Simulation summary

Pb3Ge5 (space group Pmm2) was studied in DFT-LDA, where its lowest optical phonon frequency at Γ (imaginary shown as negative) equals 25.18 cm-1.
Within r²SCAN, InGaPAs (space group R3m) (-4.5% biaxial strain in the (0001) plane, other dimensions held) is found to have a ΔE vs. the undeformed cell of 56.88 meV per atom and an average in-plane stress (tensile positive) of -9.207 GPa.
Cs2K2Cu3Ag intermetallic (space group Pmm2) was studied in AM05, where its calculated electronic band gap equals 0.0 eV.
Within r2SCAN+D3(BJ), As2S3 (space group C2/m) is found to have an E_form of -0.2 eV per atom. Experiment gives As2S3 (α, orpiment, P21/c) a formation enthalpy of -85.8 kJ/mol (298.15 K).
Sc3AlN4 (scandium aluminum nitride) (space group Cmmm) was studied in HSE03, where its mean atomic volume equals 11 A^3/atom.
2H-CrS2 (space group P63/mmc) (+5.4% shear strain between [11-20] and [0001]) was studied in r2SCAN+D3(BJ) (remark: without LO-TO splitting), where its ω_max(Γ) equals 523 cm-1.
Within HSE, GeSSe (space group I212121) is found to have a calculated lowest direct bandgap of 3.105 eV.
LaPdAg2 intermetallic (space group R3m) (on the lattice of LaPdCu2) was studied in r²SCAN, where its electronic DOS in a window of about ±0.2 eV centered on the Fermi energy equals 0.413 states/eV per atom and its average vF equals 5.565 10⁵ m/s.
Al2BP2As (space group P3m1) was studied in r²SCAN, where its E_form equals -0.4 eV per atom.
YScInN3 (space group P3m1) (-3% biaxial strain in the (0001) plane, other dimensions held) was studied in r²SCAN, where its calculated lowest direct bandgap equals 2.209 eV.
RbSnInCl6 (rubidium tin indium chloride) (space group P312) was studied in HISS, where its elastic constant C44 equals 5.57 GPa, its Poisson's ratio from the Hill-averaged bulk and shear moduli equals 0.409, its longitudinal acoustic velocity (polycrystalline average) equals 2.441 km s⁻¹, its transverse elastic wave velocity in the polycrystal equals 0.956 km s⁻¹ and its θD from the mean sound velocity equals 99.48 K.
Within HSE, Cr6PdPtN2 (space group Fm-3m) is found to have a compression modulus of 286 GPa.